Computed values

Formula & Space group & System & measured & Theory & Remark & Surface energy [J/m2] \\
\hline
FePd & R-3m & (11-20) surface, 8.0 Å film & - & MEAM (force field) & - & 2.0 \\
Mo & Im-3m & (110) surface, 15.6 Å film & Mo (bcc, Im-3m): mean surface energy 2.2 J/m² & spline MEAM (force field) & - & 2.6 \\
AlBN2 & Cm & (010) surface, 6.7 Å film & - & DFT-PBE & doubtful: it includes the strain energy of another functional's geometry & 2.0 \\
BaNa$_{9}$(11$\bar{2}$0) slab & P$\bar{6}$m2 & slab thickness = 3.9 Å & - & PET-OMat-S (machine-learned potential) & - & 0.2 \\
AuCu2 & P-3m1 & (11-20) surface, 6.8 Å film & - & EAM (force field) & - & 1.6 \\
ScAlO3 perovskite & Pnma & (001) surface, 9.9 Å film & - & DFT-PBE & - & 1.6 \\
MnFe2 & P-3m1 & (10-10) surface, 13.6 Å film & - & DFT-PBEsol & - & 3.2 \\
CdTe(110) slab & - & slab thickness = 14.0 Å & - & Stillinger-Weber (force field) & - & 0.6 \\
B2 ScCu(110) slab & - & slab thickness = 18.5 Å & - & optB86b-vdW & doubtful: it includes the strain energy of another functional's geometry & 1.5 \\
InGaAlAs$_{3}$(010) slab & Cm & slab thickness = 6.2 Å & - & DFT-PBEsol & - & 0.7 \\
NiAs-type CrTe & P63/mmc & (11-20) surface, 8.1 Å film & - & DFT (LDA) & doubtful: it includes the strain energy of another functional's geometry & 0.8 \\
bridgmanite (MgSiO3) & Pnma & (001) surface, 9.5 Å film & - & rigid-ion Morse (force field) & - & 1.9 \\
InGaN2 & R-3m & (10-10) surface, 3.7 Å film & - & DFT-r2SCAN & doubtful: it includes the strain energy of another functional's geometry & 1.8 \\
rocksalt SnSe(110) slab & - & slab thickness = 18.9 Å & - & PET-OMAD-S (machine-learned potential) & - & 0.4 \\
AgGaSeTe & Cm & (010) surface, 5.9 Å film & - & PET-OMAD-S (machine-learned potential) & doubtful: the cells may differ in a second way, such as a distortion that only some of them made, so their differences needn't come from the stated change & 0.6 \\
TlGaAlP3 & Imm2 & (010) surface, 8.0 Å film & - & PET-OMAD-S (machine-learned potential) & - & 0.8 \\
TiO$_{2}$(001) slab & Pnma & slab thickness = 18.0 Å & TiO2 (rutile, P42/mnm): mean surface energy 2.2 J/m² (anhydrous surface) & DFT-PBEsol & - & 0.8 \\
WCuAl$_{4}$(110) slab & Cmme & slab thickness = 9.0 Å & - & EAM (force field) & - & 1.3 \\
tetragonal Pt$_{2}$Si(101) slab & - & slab thickness = 9.9 Å & - & DFT (LDA) & doubtful: it includes the strain energy of another functional's geometry & 1.6 \\
scheelite CaWO$_{4}$(001) slab & - & slab thickness = 8.6 Å & - & PET-OMAD-S (machine-learned potential) & - & 0.5 \\
ZrNb$_{3}$C$_{4}$(11$\bar{2}$0) slab & R$\bar{3}$m & slab thickness = 8.0 Å & - & PET-OMAD-S (machine-learned potential) & - & 3.3 \\
CoRuAl$_{2}$(110) slab & P4/mmm & slab thickness = 10.3 Å & - & PW91 & doubtful: it includes the strain energy of another functional's geometry & 2.3 \\
CdZnS$_{2}$(11$\bar{2}$0) slab & P3m1 & slab thickness = 7.9 Å & - & PBEsol+D3(BJ) & - & 0.7 \\
TaW$_{3}$Mo(010) slab & Fmm2 & slab thickness = 9.0 Å & - & DFT-PBEsol & - & 3.3 \\